DFT results

compound  space group  case  method  remark  result  measured
tetragonal Zr$_{4}$MnRh$_{3}$  P4/mmm, tetragonal  (110) surface plane, film thickness 11.4 Å  DFT-r2SCAN  doubtful  specific surface energy 1.48 J m-2  -
monoclinic FeSbTe  P2$_{1}$/c, monoclinic  (001) surface plane, film thickness 5.9 Å  DFT-PBEsol  -  electron work function 4.34 eV  -
tetragonal SrMg$_{2}$Sn$_{2}$  P4/nmm, tetragonal  neutral strontium interstitial, 30-atom cell, chemical potentials of the pure elements  SG4  doubtful: it includes the strain energy of another functional's geometry  energy of formation 1.61 eV  -
monoclinic Pt$_{4}$S$_{5}$Te$_{3}$  Pm, monoclinic  2D form, 2-layer slab  r2SCAN+D3(BJ)  -  average nearest-neighbor distance 2.462 angstrom; thickness t measured between outermost atomic centres 18.92 angstrom; average layer spacing d$_{avg}$ 10.63 angstrom  -
monoclinic Ta$_{3}$GeSi$_{5}$  C2, monoclinic  -  DFT-r2SCAN  -  atomic volume 14.7 A^3/atom  -
PrCoGe3  I4mm  -  DFT-PBEsol  -  net magnetization 0.42 μ_B/atom  -
cubic Pt$_{7}$Cu  Fm$\bar{3}$m, cubic  platinum-site nickel (next to 12 Pt), 1 out of 28  DFT-HSE06  -  energy of substitution 0.15 eV  -
γ-H$_{4}$NBr  P4/nmm, tetragonal  -  HSE06+D3  -  a 5.720 angstrom; c-axis lattice parameter 4.108 angstrom; density 2.420 g cm⁻³; average nearest-neighbor distance 1.254 angstrom; average layer spacing d$_{avg}$ 4.108 angstrom  a = 4.034 Å (tetragonal CsCl type, below -38 C); H4NBr (solid, Pm-3m): density = 2.4314 g/cm³ (300 K, cubic)
tetragonal Ag$_{2}$GaBS$_{4}$  I$\bar{4}$, tetragonal  (100) surface plane, film thickness 5.5 Å  DFT-HSE06  -  average nearest-neighbor distance 2.092 angstrom; separation of the film's two opposite outermost atomic planes 4.369 angstrom; minimum distance between any two atoms 1.896 angstrom  -
scheelite-type gadolinium orthovanadate  -  (001) surface plane, film thickness 5.6 Å  BEEF-vdW  -  electron affinity (EA) 4.50 eV  -
AlB3As4  R3m  Si substituting for As (site 4 of 4), 1 in 16  DFT-PBEsol  -  electronic density of states near the Fermi level (within about 0.4 eV) 0.064 states/eV per atom  -
Pt4Cu2Al9  P3m1  -  r2SCAN+SOC  -  electronic density of states near the Fermi level (within about 0.4 eV) 0.185 states/eV per atom  -
rhombohedral BaGe$_{7}$P$_{12}$  R$\bar{3}$, rhombohedral  germanium-site aluminum (6-fold site), 1 out of 14  mBEEF  doubtful: it includes the strain energy of another functional's geometry  energy of substitution -0.79 eV  -
monoclinic Ag$_{7}$Cu$_{2}$  C2/m, monoclinic  neutral silver interstitial, cell size N$_{atoms}$ = 36  DFT-r2SCAN  -  maximum displacement of a host atom from its unrelaxed position 2.769 angstrom  -
orthorhombic CsNaPtAs$_{2}$  Cmcm, orthorhombic  -  rMS-RPBEl  -  orientationally averaged effective hole mass (harmonic average) 0.634 m0  -
LaPdGa2Al4  P4/mmm  Cu substituting for Pd, 1 in 4  OFR2  doubtful: it includes the strain energy of another functional's geometry  energy of substitution 1.67 eV  -
TaPO5  P4/nmm  -  DFT-PBEsol  -  elastic stiffness coefficient c$_{44}$ 49.90 GPa; ν (Hill average) 0.286; longitudinal acoustic velocity (polycrystalline average) 6.497 km s⁻¹; transverse elastic wave velocity in the polycrystal 3.555 km s⁻¹; Debye temperature (elastic) 517.0 K  -
orthorhombic CsLi$_{2}$Sb  Pmmn, orthorhombic  -  optPBE-vdW  -  calculated maximum bandgap in the neighbourhood of the Fermi energy 0.856 eV; calculated E$_{gap}$ (HOMO-LUMO) 0.856 eV  -
rhombohedral Ti$_{8}$C$_{5}$  R$\bar{3}$m, rhombohedral  carbon-site silicon (site 3 of 3), 1 out of 10  DFT-HSE06  -  energy of substitution 4.10 eV  -
tetragonal TiNb$_{3}$C$_{2}$N$_{2}$  I4/mmm, tetragonal  (100) surface plane, film thickness 4.4 Å  DFT-r2SCAN  -  specific surface energy 1.54 J m-2  -
tetragonal Ag$_{3}$BiSe$_{4}$  I$\bar{4}$2m, tetragonal  silver-site sodium (site 1 of 2), 1 out of 12  optPBE-vdW  doubtful: it includes the strain energy of another functional's geometry  energy of substitution -1.43 eV  -
orthorhombic InCu$_{3}$O$_{2}$  Ibam, orthorhombic  -  r2SCAN+rVV10  -  electronic density of states near the Fermi level (within about 0.4 eV) 0.117 states/eV per atom  -
orthorhombic Cd$_{3}$HgO$_{4}$  Pmn2$_{1}$, orthorhombic  (110) surface plane, film thickness 9.6 Å  DFT-PBEsol  -  specific surface energy 0.68 J m-2  -
rhombohedral CdZn$_{5}$Te$_{6}$  R3, rhombohedral  neutral tellurium vacancy (site 3 of 4), cell size N$_{atoms}$ = 24  DFT-HSE06  -  mean outward relaxation of the nearest neighbours around the defect 0.009 angstrom; maximum displacement of a host atom from its unrelaxed position 1.450 angstrom  -